DFT results

r²SCAN+rVV10 run on amorphous InGaZnO4 with 6.9 OH/nm², reaction Ru(EtCp)2 → Ru(EtCp)* + EtCp* (Ru(EtCp)2 = bis(ethylcyclopentadienyl)ruthenium), simulation cell cross-section 1.16 nm² (remark: crowded by its periodic images; one patch of a glass that a learned potential made; the saddle covers only part of the step; the slab has a lower form) finished: Bader charge of the reacting Zn atom at the transition state = 1.28 e, Bader charge of the reacting O atom at the transition state = -1.24 e, Bader charge of the reacting Ru atom at the transition state = 0.78 e
r²SCAN run on Al at the coincidence interface of Mo(110) with Si-terminated 3C-SiC(111), substituting for Mo 3.1 Å from the interface plane, one solute atom per 0.84 nm², matched at 6:5 surface cells, rotated by 19.5°, SiC strained by 2.3% and 0.2% (remark: not checked against measurements; an idealized interface, with no sites tried inside the SiC) finished: segregation energy from a substitutional site in bulk Mo (negative if bound) = 0.09 eV
HSE06 on r²SCAN geometries run on amorphous In-Zn oxide (In:Zn = 5:1), O atom (bonded to 4 In; 3.48 Å from the defect) at interstitial H (charge -1; as a hydroxyl; nearest metals In at 2.5 Å, In at 2.6 Å, In at 2.6 Å, In at 2.7 Å and In at 3.0 Å) (remark: such values missed their lab check; a learned potential made the glass; it may ionize in a larger cell; metals trap two of the electrons, and in HSE06 such forms are almost never as stable as charge +1; includes a lasting rearrangement of the glass) finished: quadrupole coupling C_Q of ¹⁷O = -1.98 MHz
ωB97M-V//r²SCAN+rVV10 run on methylated amorphous SiO2 (a model of SiOCH), with 2.8 Si-CH3 and 1.4 OH per nm², reaction OH* + CF3C2H4SH → C3H4F3S* + H2O, 1.45 nm² cell (remark: not checked against measurements; one patch of a glass that a learned potential made; the slab may have a lower form) finished: reaction energy (from the separated reactants to the adsorbed products) = 0.07 eV, reaction energy (from the separated reactants to the separated products) = 0.41 eV, reaction energy (from the separated reactants to the separated products, with the surface annealed) = 0.27 eV, desorption energy of the gaseous product = 0.34 eV
transition-state theory on HSE06-D3(BJ)//r²SCAN+rVV10 run on OH-terminated wz-CoO(0001), 5.7 bridge-bonded OH per nm², a model for cobalt's native oxide, tetrakis(dimethylamido)hafnium adsorbed on a full inhibitor layer of acetic acid (bound by AcOH + OH* → C2H3O2* + H2O; 5.7 per nm²), A = 1.40 nm², P = 10 Pa (remark: not checked against measurements; with estimated vibrations) finished: log10 of the equilibrium fractional coverage by the intact molecule, ignoring reactions (250 °C) = -11.0
HSE06-D3(BJ)//r²SCAN+rVV10 run on H-terminated GaN(0001) apart from the reaction site, reaction OH* + H* → H2O(g) (recombinative desorption) at two neighbouring top atoms (Ga-OH and Ga-H), 0.75 ML H coverage, 1.05 nm² surface cell (remark: r2SCAN+rVV10 missed its lab check on barriers) finished: activation barrier = 1.71 eV, reverse barrier (from the adsorbed products) = 0.09 eV, overall barrier (largest rise from any state to a later one, desorption included) = 2.87 eV
DLPNO-CCSD(T)/CBS//B3LYP-D4 plus ωB97M-V/SMD solvation run on aqueous-phase reaction of F⁻ with Si(SiH3)(OH)F-SiH3 (Si cluster model) that breaks the Si-Si bond, explicit solvation by 3 further H2O, 1 mol dm⁻³ etchant, associative mechanism as an alternative to the lowest route found (remark: this method missed its lab check) finished: Gibbs energy barrier at 25 °C (largest rise from the reactants or any minimum reached first) = 48.8 kJ/mol
HSE06 run on (001)Si/HfSiO4 structure, Si atom (bonded to 4 O at 1.58 to 1.70 Å; 3.2 Å into the amorphous HfSiO4 from the interface) in a stack (remark: one small model of the interface) finished: intrinsic-atomic-orbital (IAO) charge of Si (ground state) = 1.74 e
r²SCAN+rVV10//rev-vdW-DF2 run on surface reaction MoCl5_ads → MoCl4_ads + Cl_ads on single-crystal Mo(110) (remark: this method puts whole depositions too far uphill) finished: reaction energy (each species adsorbed separately) = -1.32 eV
transition-state theory on RPBE//r²SCAN+rVV10 run on clean m-HfO2(001), etch step *OH + *OH → *O + H2O(g) (H2O forming from OH and a neighbouring OH; once the site has reacted with 2 HBr), 1.06 nm^2 surface supercell (remark: not checked against measurements; the initial surface may have a lower form; the products lie above the transition state; the surface is metastable, as it has a lower form) finished: log10 of the rate constant of crossing the barrier in s⁻¹ (25 °C) = -6.7, log10 of the rate constant of crossing the barrier in s⁻¹ (250 °C) = 1.8, log10 of the rate constant of crossing the barrier in s⁻¹ (600 °C) = 6.2
r²SCAN+rVV10//rev-vdW-DF2 run on elementary step SiCl2* → SiCl* + Cl* on the Si-terminated (011) surface of PtSi (axes b < a < c) (remark: not checked against measurements) finished: reaction energy (each species adsorbed separately) = -0.60 eV
B3LYP-D4/C-PCM run on Si–Si bond scission by HF2⁻ in water for the silicon model cluster Si(OH)3–SiH3, 1 further explicit water, etchant at 1 mol/L, associative path (remark: this method missed its lab check; with so few waters the separated reactants lie too high, so the etchant seems too reactive) finished: Gibbs energy rise at 25 °C (between the two points that set ωB97M-V's barrier) = 76.9 kJ/mol
r²SCAN+rVV10 run on clean Ru(0001), reaction Ta(NMe2)5 → Ta(NMe2)4* + NMe2* (Ta(NMe2)5 = pentakis(dimethylamido)tantalum) at a full inhibitor layer of bis(dimethylamino)dimethylsilane (bound by SiMe2(NMe2)2 → SiC6H17N2* + ½ H2; 1.9 per nm²), simulation cell cross-section 1.57 nm² (remark: not checked against measurements; a product has no bond to the surface, and might desorb; the inhibitors move aside, over an unknown barrier) finished: reaction energy (from the separated reactants to the adsorbed products) = 0.80 eV
HSE06 run on nitrogen substituting for oxygen in amorphous gallium zinc oxide with Ga:Zn = 2:1, at the oxygen site whose three bonds to gallium measured 1.87, 1.90 and 1.94 Å before defect formation (remark: a learned potential made the glass; not checked against measurements, and a related check on crystals missed; one site in one model) finished: transition level above valence band (+1/-1) = 1.49 eV
LDA on rescaled PBEsol geometries run on titanium mononitride (TiN) [Fm-3m], (201) face, unreconstructed (100) vicinal (remark: not checked against measurements) finished: surface energy = 2.6 J/m2
LAK on r²SCAN geometries run on SiGe (space group F-43m) doped with Al to 1.5×10²¹ cm⁻³ (6.25% substitution of Si), non-SOC calculation, ordered alloy host at its undoped r2SCAN lattice constants, periodic neutral impurity array (remark: not checked against measurements) finished: band velocity relative to the undoped band's (corrected for the array's band folding, at the Fermi surface) = 0.98, spectral weight kept by the unfolded band (at the Fermi surface) = 82 %, share of the band on Al (at the Fermi surface) = 5.0 %, share of the band on the replaced atom before doping (at the Fermi surface) = 2.6 %